Calculated properties

We ran r2SCAN meta-GGA on a neutral oxygen-site vacancy (V$_{\mathrm{O}}$) in SrCoSeO$_{6}$ [P312] (27 atoms per supercell) and found that its mean outward shift of the defect site's first shell of neighbours is 0.253 Å and its largest shift of a host atom is 0.317 Å. When a neutral Mn-on-As antisite in CaMn2NAs [Cmcm] (30-atom cell) is calculated with r2SCAN meta-GGA, the mean outward shift of the defect site's first shell of neighbours is -0.012 Å and the largest shift of a host atom is 0.174 Å. When neutral niobium on the vanadium site (Nb$_{\mathrm{V}}$) in NbVP [P31m] (27 atoms per supercell) is calculated with r2SCAN meta-GGA, the mean outward shift of the defect site's first shell of neighbours is 0.035 Å and the largest shift of a host atom is 0.075 Å. When a neutral Pd vacancy (10-fold site) in Pd7SnSb2 [I4/mmm] (30-atom cell) is calculated with r2SCAN meta-GGA, the mean outward shift of the defect site's first shell of neighbours is -0.042 Å and the largest shift of a host atom is 0.111 Å. We ran r2SCAN meta-GGA on a neutral gallium-site vacancy (V$_{\mathrm{Ga}}$) (4-fold site) in Ca$_{3}$Ga$_{4}$Al$_{2}$ [C2/m] (27 atoms per supercell) and found that its mean outward shift of the defect site's first shell of neighbours is 0.138 Å and its largest shift of a host atom is 0.490 Å. When a neutral scandium-site vacancy (V$_{\mathrm{Sc}}$) in YScAsSe [R3m] (28 atoms per supercell) is calculated with r2SCAN meta-GGA, the mean outward shift of the defect site's first shell of neighbours is 0.054 Å and the largest shift of a host atom is 0.134 Å. When a neutral Ir-on-Ga antisite in Hf5IrGa2 [Fmmm] (32-atom cell) is calculated with r2SCAN meta-GGA, the mean outward shift of the defect site's first shell of neighbours is -0.011 Å and the largest shift of a host atom is 0.131 Å. When neutral scandium on the magnesium site (Sc$_{\mathrm{Mg}}$) (site 1 of 2) in Mg$_{3}$Sc$_{4}$Hf [P4/mmm] (32 atoms per supercell) is calculated with r2SCAN meta-GGA, the mean outward shift of the defect site's first shell of neighbours is 0.011 Å and the largest shift of a host atom is 0.026 Å. When neutral gold on the tin site (Au$_{\mathrm{Sn}}$) (site 1 of 3) in Au$_{4}$Ga$_{3}$Sn$_{3}$ [P3m1] (40 atoms per supercell) is calculated with r2SCAN meta-GGA, the mean outward shift of the defect site's first shell of neighbours is 0.047 Å and the largest shift of a host atom is 0.194 Å. When a neutral scandium-site vacancy (V$_{\mathrm{Sc}}$) (5-fold site) in Sc$_{10}$As$_{3}$Se$_{3}$ [P31m] (48 atoms per supercell) is calculated with r2SCAN meta-GGA, the mean outward shift of the defect site's first shell of neighbours is 0.018 Å and the largest shift of a host atom is 0.147 Å. We ran r2SCAN meta-GGA on a neutral Ru vacancy (site 1 of 3) in Ti4Ru5Si [P4/mmm] (40-atom cell) and found that its mean outward shift of the defect site's first shell of neighbours is -0.050 Å and its largest shift of a host atom is 0.050 Å. When a neutral nitrogen-site vacancy (V$_{\mathrm{N}}$) (next to 1 Ti and 5 Zr) in Zr$_{3}$TiN$_{4}$ [Cmmm] (32 atoms per supercell) is calculated with r2SCAN meta-GGA, the mean outward shift of the defect site's first shell of neighbours is 0.048 Å and the largest shift of a host atom is 0.108 Å. When a neutral Mg vacancy in MgAg2Cu [I-4m2] (36-atom cell) is calculated with r2SCAN meta-GGA, the mean outward shift of the defect site's first shell of neighbours is -0.044 Å and the largest shift of a host atom is 0.090 Å. We ran r2SCAN meta-GGA on a neutral copper-site vacancy (V$_{\mathrm{Cu}}$) in Ba$_{2}$CuO$_{2}$F$_{2}$ [I4/mmm] (35 atoms per supercell) and found that its mean outward shift of the defect site's first shell of neighbours is 0.207 Å and its largest shift of a host atom is 0.207 Å. We ran HSE06 hybrid DFT on a neutral hydrogen-site vacancy (V$_{\mathrm{H}}$) (5-fold site) in CsKPdH$_{2}$ [I4mm] (25 atoms per supercell) and found that its mean outward shift of the defect site's first shell of neighbours is 0.074 Å and its largest shift of a host atom is 0.074 Å. When a neutral cobalt-site vacancy (V$_{\mathrm{Co}}$) (site 1 of 5) in Co$_{7}$Ni$_{5}$ [Pmm2] (36 atoms per supercell) is calculated with GGA-PBEsol, the mean outward shift of the defect site's first shell of neighbours is -0.019 Å and the largest shift of a host atom is 0.033 Å. When a neutral copper-site vacancy (V$_{\mathrm{Cu}}$) (site 3 of 4) in HfZrCu$_{6}$ [Pmm2] (32 atoms per supercell) is calculated with r2SCAN meta-GGA, the mean outward shift of the defect site's first shell of neighbours is -0.026 Å and the largest shift of a host atom is 0.291 Å. We ran r2SCAN meta-GGA on a neutral zinc-site vacancy (V$_{\mathrm{Zn}}$) in CsCl-type ScZn (32 atoms per supercell) and found that its mean outward shift of the defect site's first shell of neighbours is -0.058 Å and its largest shift of a host atom is 0.058 Å. When a neutral Sn-on-Ge antisite (site 2 of 6) in Sn2Ge3 [Cm] (30-atom cell) is calculated with r2SCAN meta-GGA, the mean outward shift of the defect site's first shell of neighbours is 0.127 Å and the largest shift of a host atom is 0.131 Å. When a neutral P-on-As antisite in CaNi4AsP2 [P4/mmm] (32-atom cell) is calculated with r2SCAN meta-GGA, the mean outward shift of the defect site's first shell of neighbours is -0.087 Å and the largest shift of a host atom is 0.088 Å. When neutral germanium on the chromium site (Ge$_{\mathrm{Cr}}$) in CrGeO$_{4}$ [I4$_{1}$md] (36 atoms per supercell) is calculated with r2SCAN meta-GGA, the mean outward shift of the defect site's first shell of neighbours is -0.013 Å and the largest shift of a host atom is 0.024 Å. When a neutral cobalt-site vacancy (V$_{\mathrm{Co}}$) (site 2 of 3) in Co$_{5}$Ag$_{3}$ [P2/m] (32 atoms per supercell) is calculated with GGA-PBEsol, the mean outward shift of the defect site's first shell of neighbours is -0.007 Å and the largest shift of a host atom is 0.145 Å. We ran r2SCAN meta-GGA on a neutral ruthenium-site vacancy (V$_{\mathrm{Ru}}$) (next to 4 Al, 2 Nb and 2 Ti) in TiNb$_{2}$Ru$_{6}$Al$_{3}$ [I4/mmm] (24 atoms per supercell) and found that its mean outward shift of the defect site's first shell of neighbours is -0.009 Å and its largest shift of a host atom is 0.055 Å. When a neutral germanium-site vacancy (V$_{\mathrm{Ge}}$) in Mg$_{2}$GaGe [P2$_{1}$/m] (32 atoms per supercell) is calculated with r2SCAN meta-GGA, the mean outward shift of the defect site's first shell of neighbours is -0.101 Å and the largest shift of a host atom is 0.237 Å.